Co6BSn2 (Fm-3m, cubic), (111) surface plane, 17.2 Å film / HSE06 / density of states within about 0.2 eV of the Fermi level: 0.172 states/eV per atom / spin polarisation near the Fermi level: 12.01 % / largest spin moment on one atom: 1.922 μB
ordered Ga0.4Al0.6 (R-3m, rhombohedral) / HISS / density of states within about 0.2 eV of the Fermi level: 0.326 states/eV per atom
Fe-Co-Pt-Ni compound Fe3Co2Pt4Ni (Pmm2, orthorhombic), (110) surface plane, 6.4 Å film / r²SCAN / density of states within about 0.2 eV of the Fermi level: 0.727 states/eV per atom / spin polarisation near the Fermi level: -51.84 % / largest spin moment on one atom: 3.420 μB
molybdenum cobalt boride Mo2CoB2 (Immm, orthorhombic), (100) surface plane, 11.0 Å film / HSE06 / density of states within about 0.2 eV of the Fermi level: 0.448 states/eV per atom
Hf-Co-In compound Hf2Co2In (P4/mbm, tetragonal), (100) surface plane, 10.6 Å film / r²SCAN / density of states within about 0.2 eV of the Fermi level: 0.638 states/eV per atom
yttrium zirconium germanide YZrGe (P4/nmm, tetragonal), (100) surface plane, 16.5 Å film / r2SCAN+SOC / density of states within about 0.2 eV of the Fermi level: 0.905 states/eV per atom
SrAg2GeSi (I4mm, tetragonal), (100) surface plane, 8.7 Å film / HSE06 / density of states within about 0.2 eV of the Fermi level: 0.246 states/eV per atom
Co-Pt-Al compound Co4PtAl5 (P4/mmm, tetragonal) / r²SCAN / density of states within about 0.2 eV of the Fermi level: 0.297 states/eV per atom / shear modulus (Hill average): 121.4 GPa / Young's modulus (Hill average): 303.0 GPa / elastic constant C11: 374.3 GPa / elastic constant C12: 87.64 GPa / elastic constant C13: 146.3 GPa